Simulation summary

Within DFT-HSE06, an Oᵢ center in BaGeO₃ in #19 (remark: further charges may be stable) is found to have a double donor level (+/2+) above Ev of 0.18 eV, a double donor level (+/2+) below Ec of 5.31 eV, a donor level (0/+) above Ev of 1.28 eV, a donor ionization energy (0/+) of 4.21 eV, a transition level (2−/0) above Ev of 3.20 eV and a transition level (2−/0) below Ec of 2.29 eV.
Within DFT-HSE06, diffusion of interstitial aluminum in zircon-type HfSiO₄ (+1 charge state) is found to have a barrier to long-range migration in three dimensions of 1.82 eV.